First-principles data

interstitial H defect near the a-Al2O3/β-Ga2O3 interface with (-201) orientation, 0.2 Å into the β-Ga2O3 from interface 1, bonded to 1 O at charge +1, bonded to 3 Al at charge -1 by HSE06 hybrid DFT (remark: one site in one model; one charge is only metastable; its depth differs with its charge; this method missed its lab check; includes rebonding) => vertical level above valence band of β-Ga2O3 (charge 0 to +1) 1.65 eV, Franck-Condon shift in the final state of the 0 → +1 charge transition 4.50 eV, ΔQ (+1/0) 5.4 amu^½ Å